Calculated properties

Within r2SCAN+rVV10, the etch step CCl4(g) → CCl3 (near the surface, with no covalent bond to it) + Cl (on 1 Al), with the surface's Al-O formed, where the CCl3 is held as a cation (CCl4 breaking its C-Cl bond) on bare amorphous Al2O3 (1.11 nm² cell) (remark: one patch of a glass that a learned potential made; charges from the smooth valence density) is found to have a Bader charge of the reacting Al atom at the transition state of 2.48 e, a Bader charge of the reacting O atom at the transition state of -1.65 e, a Bader charge of the reacting C atom at the transition state of 0.40 e and a Bader charge of the reacting Cl atom at the transition state of -0.64 e. Interstitial Zn at the Ga core of the 30° Shockley partial in GaSb (F-43m) (Burgers vector 1/6⟨112⟩, line along ⟨110⟩, glide plane (111), core structure: glide set, with its core atoms paired along the line, one defect per 17.3 Å of line) was studied in r2SCAN meta-GGA (remark: this method missed its lab check in Si), where its binding energy to the dislocation (positive if they attract, charge 0) equals 0.76 eV. A Ti–H defect pair (Ti_{Hf}–H_{i}) in monoclinic hafnium dioxide (P21/c) (net spin 1 μB at charge -2 and 2 μB at charge -3) was studied in DD-r2SCAN (remark: the pair isn't bound at some charges), where its mass-weighted displacement ΔQ between the charge states (-2/-3) equals 1.64 amu^½ Å and its largest displacement of an atom between the charge states (-2/-3) equals 0.15 Å. Al(CH3) adsorbed on Al-terminated D023-ZrAl3(110) was studied in rev-vdW-DF2, where its net Bader charge on the adsorbate equals 0.16 e, its work function change on adsorption (one adsorbate per 1.47 nm²) equals -0.05 eV and its highest harmonic wavenumber of the adsorbate equals 3022 cm-1. Within RPBE//rev-vdW-DF2, SiHCl3* dissociation to SiHCl2* and Cl* on the Ni/Si-terminated NiSi(111) surface at a preadsorbed PF3 coverage of 2.6 nm⁻² (1.16 nm² cell) (remark: the layer rearranges into a higher form than its reference, and a lower one may exist; the saddle is mainly another motion than the bond's breaking) is found to have a reverse activation barrier from the separately adsorbed products of 1.92 eV and an energy of the transition state relative to the gas-phase reactant of 1.62 eV. Within r2SCAN+rVV10, an O atom (in a molecule with no bond to the surface; bonded to C; accepting an H bond from O) of intact adsorbed benzaldehyde on (101) face of alpha-cristobalite SiO2 with 2.4 O-bound trimethylsilyl groups and 2.4 OH groups per square nanometre (coverage 0.61 per nm²) (remark: one of several forms of this termination; at best metastable, as a reacted form is lower) is found to have a bond length O-C of 1.22 Å, a hydrogen-bond length from H to its acceptor (accepted from O) of 1.67 Å and a height above the adsorbate-free surface's top heavy atom of -1.2 Å. Ga on Ge's site next to interstitial F in diamond-cubic Ge (Fd-3m) (at the measured lattice, charge 0, C1 but nearly Cs symmetry, local vibrational mode: the 2nd highest of 2) was studied in r2SCAN meta-GGA, where its share of the mode's kinetic energy (on a Ga 1.95 Å from the defect's F) equals 0.32, its share of the mode's kinetic energy (on a Ge 1.86 Å from the defect's F) equals 0.19, its share of the mode's kinetic energy (on the defect's F) equals 0.11, its share of the mode's kinetic energy (on a nearby Ge, the highest in share of 3 such) equals 0.10, its share of the mode's kinetic energy (on a nearby Ge, the 2nd highest in share of 3 such) equals 0.09 and its share of the mode's kinetic energy (on a nearby Ge, the 3rd highest in share of 3 such) equals 0.07. Ta at an interstitial site in 4H-silicon carbide (P63mc) (4H polytype, charge +3, no free-carrier scattering, 1e20 defects/cm³, averaged over directions) was studied in HSE06 (partly with r2SCAN force constants) + T-matrix and Boltzmann transport (remark: the same calculation in r2SCAN missed its lab check on dopants that give free carriers; the defect's scattering is probably a little low; from a small supercell, whose images affect the defect strongly), where its lattice thermal conductivity at 300 K (free paths limited by boundaries to 20 nm) equals 20.4 W/(m K), its lattice thermal conductivity at 300 K (free paths limited by boundaries to 100 nm) equals 35.4 W/(m K) and its lattice thermal conductivity at 300 K (free paths limited by boundaries to 1000 nm) equals 50.2 W/(m K). A Si dopant on a Pb site in rocksalt lead(II) selenide was studied in DD-RSH-CAM (remark: spin-orbit coupling matters here, and is left out; this method missed its lab check), where its transition level above valence band (+2/0) equals 0.35 eV and its transition level below conduction band (+2/0) equals 0.18 eV. Within ωB97M-V/SMD//B3LYP-D4, the first transition state in the aqueous cleavage of the Si-Si bond of SiH(OH)2-SiH3 (a cluster model of silicon) by HF2⁻ with NH4⁺ (3 further explicit waters, etchant at 1 mol/L, its parts already together, associative path; at this point: Si-F forms) is found to have a Si-Si Wiberg bond order (bond to the leaving group) of 0.93, an intrinsic atomic orbital charge on the central Si of 1.21 e, an intrinsic atomic orbital charge on the leaving Si of 0.33 e and a Si-F Wiberg bond order (forming bond) of 0.19. Within r2SCAN+rVV10//rev-vdW-DF2, the C adatom on Si-terminated tetragonal WSi2(112) at an initial O coverage of 12.1 nm⁻² (1.24 nm² cell) (remark: the same calculation in rev-vdW-DF2 missed its lab check on clean surfaces; the surface itself rearranges; the layer rearranges into a higher form than its reference, and a lower one may exist; may include a further rebuilding of the surface) is found to have a formation energy (against CH4(g) and H2(g)) of 2.46 eV and a change in adsorption energy from the clean surface (positive if weaker) of 0.10 eV. Within r2SCAN-D4//ωB97X-D3(BJ), gaseous In(OH)(Me-amd)2 (name: bis(N,N'-dimethylacetamidinato)(hydroxo)indium) (remark: not checked against measurements) is found to have a vertical ionization energy of 6.85 eV, an adiabatic ionization energy of 6.79 eV, an adiabatic electron affinity (the anion is rearranged) of 0.20 eV and an anion vertical detachment energy (the anion is rearranged) of 2.37 eV. Within r2SCAN with semicore states, an O atom (bonded to 3 Ga at 1.81 to 2.19 Å) in non-crystalline Ga2O3 (defect-free, quenched sample 6) (remark: such values missed their lab check; a learned potential made the glass) is found to have a quadrupole coupling C_Q of ¹⁷O of 5.64 MHz. the reactant complex of the gas-phase protolysis TaCl4F + HF → TaCl3F2 + HCl (singlet) was studied in PBE0-D3(BJ)//ωB97X-D3(BJ) (remark: not checked against measurements), where its enthalpy at 298 K relative to the separated reactants equals -24.2 kJ/mol. An O atom (bonded to 2 In and 2 Ga; 2.43 Å from the defect) at interstitial H (charge +1; as a hydroxyl; nearest metals In at 2.5 Å, In at 2.6 Å, In at 2.8 Å, Ga at 2.8 Å and In at 3.1 Å) in amorphous In-Ga oxide (In:Ga = 2:1) was studied in r2SCAN meta-GGA (remark: not checked against measurements; a learned potential made the glass; without the cell's charged background, about 0.2 eV higher per unit of positive charge; with the core hole its sign may differ), where its initial-state O 1s binding-energy shift (relative to its element's mean in the defect-free film) equals -0.10 eV and its initial-state O 1s binding-energy shift (relative to the same atom without the defect) equals 0.15 eV. Within DFT (PBEsol), Ru diffusion within the Σ5 symmetric tilt grain boundary with (310) boundary plane and [001] tilt axis in fcc Ir (remark: the same calculation in r2SCAN missed its lab check) is found to have an energy of the substitutional Ru above the most stable state of Ru there of 0.00 eV and an energy of the Ru interstitial or interstitialcy above the most stable state of Ru there of 1.70 eV. Within r2SCAN meta-GGA, an As dangling bond (backed by one As, one Ga and one In) with added O near the interface of Al2O3 on As-terminated In0.5Ga0.5As(001) (0.9 Å into the In0.5Ga0.5As from interface 1, the upper As-terminated (001) face of In0.5Ga0.5As against Al2O3) (remark: one site in one model; shallow levels aren't counted; a lower structure may be missing; the passivant also bonds to other atoms) is found to have a stable charge across the gap of In0.5Ga0.5As of -1 e. a Si vacancy near the interface of HfO2/SiO2 on Si0.5Ge0.5(001) strained to Si (7.4 Å into the Si0.5Ge0.5 from interface 1, the upper (001) face of Si0.5Ge0.5 against SiO2, at a site bonded to 4 Si, Fermi level at the VBM of Si0.5Ge0.5, against Si) was studied in HISS (remark: one site in one model; a nearby site is lower; a lower state of another sort isn't counted; not checked against measurements), where its formation energy (charge 0) equals 4.46 eV. Within r2SCAN+rVV10, the reaction O(g) → O(surface) on O-adsorbed Nb(110) (θ = 4.3 O/nm², initially adsorbate-free surface) (0.92 nm² cell) (remark: this method missed its lab check) is found to have a mean reaction energy (from zero up to this coverage) of -8.08 eV. Within r2SCAN on r2SCAN+rVV10 geometries, the reaction Si-C + CH3OH → Si-OCH3 + H-C of one molecule with one Si-C bond in hydrogenated amorphous silicon carbide (a-SiC:H, 42 at.% H, Si40C44H60 cell) (lowest found in a search over such bonds) (remark: the same calculation in r2SCAN+rVV10 missed its lab check on reaction energies; the glass is a bond-switching model) is found to have a reaction energy (from the free gas and the empty glass, negative if favourable) of -1.29 eV. Within r2SCAN meta-GGA, an O atom (bonded to 2 Ga and 2 Zn; 3.11 Å from the defect) at interstitial H (charge -1; as H on metal; nearest metals Zn at 1.7 Å, Zn at 1.7 Å, Ga at 3.1 Å, Ga at 3.2 Å and Ga at 3.4 Å) in amorphous Ga-Zn oxide (Ga:Zn = 1:1) (remark: not checked against measurements; a learned potential made the glass; usually not the lowest form at this charge; without the cell's charged background, about 0.2 eV higher per unit of positive charge; with the core hole its sign may differ) is found to have an initial-state O 1s binding-energy shift (relative to its element's mean in the defect-free film) of -0.23 eV and an initial-state O 1s binding-energy shift (relative to the same atom without the defect) of -0.31 eV. Within PBEsol on HSE06 geometries, a Si dangling bond (backed by three N) with P in place of the Si (charge 0; 2.1 Å into the amorphous Si3N4 from the interface; nearest its centre are P at 0.0 Å, N at 1.7 Å and N at 1.7 Å) in a stack of SiO2 film on Si3N4 (remark: atoms' shifts narrowly missed their lab check; one small model of the interface) is found to have an initial-state N 1s binding-energy shift caused by the defect (one atom 3.6 Å from the defect's centre) of 0.02 eV. One impact of a neutral 25 eV Ne atom on free sheet of graphene (incident along the normal, aimed at a point 0.1 Å from the highest C atom, on a line that passes 0.10 Å from C at the top and 1.36 Å from C at the top, slab at 0 K, depths below the host's highest atom, negative above it) was studied in r2SCAN molecular dynamics (remark: one trajectory, not a mean), where its gain in potential energy (at 0.8 fs) equals 0.00 eV, its gain in potential energy (at 5 fs) equals 0.36 eV, its gain in potential energy (at 9.3 fs) equals 3.37 eV, its gain in potential energy (at 14.7 fs) equals 14.40 eV, its gain in potential energy (at 15.8 fs) equals 15.35 eV and its gain in potential energy (at 35.3 fs) equals 14.11 eV. an Pt adatom on a free-standing 1H-MoS2 monolayer with a single top-side S vacancy, biaxially stretched by 4% (at the transition state for passing through) was studied in r2SCAN+rVV10, where its deformation energy of the sheet equals 2.95 eV.